First-principles data

We ran DFT-HSE06 on a Li–Si defect pair (Li_{i}–Si_{Hf}) in monoclinic hafnium oxide (charge 0, spin 1/2, about C1 symmetry, nucleus: O with 1 Li at 1.90 Å and 3 Hf at 2.12 to 2.21 Å, 2.73 Å from the atom with the most spin) (remark: this charge is never the stable one) and found that its ¹⁷O A-tensor eigenvalue of smallest magnitude is -15.7 MHz, its oxygen-17 hyperfine interaction tensor eigenvalue with the middle absolute value is -15.8 MHz, its principal component of A(¹⁷O) with the largest absolute value is -29.4 MHz and its core-polarization contribution to the ¹⁷O isotropic hyperfine coupling constant is 3.19 MHz.
We ran DFT-PBEsol on the band of the O-H stretch of hydrogen-bonded OH bonded to Si (the higher in wavenumber of 2 such; one mode per cell) at the reacting site after the step Si-O-H* + HfCl4 → Si-O-HfCl3* + HCl (earlier: SiCl4 binds at O-H and loses Cl as HCl, then H2O replaces the grafted group's Cl with OH, releasing HCl (three times)) on (101) surface of α-cristobalite SiO2 with 4.9 Q³ silanols/nm² (cell area 1.6 nm²) (remark: not checked against measurements; the product may have lower forms; rough, from few k-points) and found that its integrated IR absorption intensity per cell, summed over both in-plane polarisations is 1100 km/mol.
When H at an interstitial site in clausthalite (lead selenide) is calculated with r²SCAN+rVV10 with HSE06 band edges (remark: a charge may not be stable; spin-orbit coupling matters here, and is left out; this method missed its lab check), the (+1/-1) thermodynamic transition level above the valence band edge is 0.61 eV and the (+1/-1) thermodynamic transition level below the conduction band edge is 0.11 eV.
We ran harmonic transition-state theory on rev-vdW-DF2 on the reaction Ru(CH3)Cp(CO)2* → Ru(cyclo[CCHCHCHCH])(CH3)(CO)2* + H* on Ru(0001) precovered with 6.3 CH3 per nm² (surface cell area 1.59 nm²) (remark: this method missed its lab check on clean surfaces' barriers; the layer rearranges into a higher form than its reference, and a lower one may exist; the search may have missed a lower arrangement of the layer; may be too fast, as any rise to the separated fragments isn't counted) and found that its log10 kf(200 °C) in s⁻¹ is 9.0, its log10 kf(300 °C) in s⁻¹ is 9.7 and its log10 kf(400 °C) in s⁻¹ is 10.2.